Computed values

formula	system	theory	electron-phonon resistivity at 300 K [μΩ-cm]
CsCl-type AlIr	-0.5% biaxial strain in the (001) plane	r2SCAN meta-GGA	3.3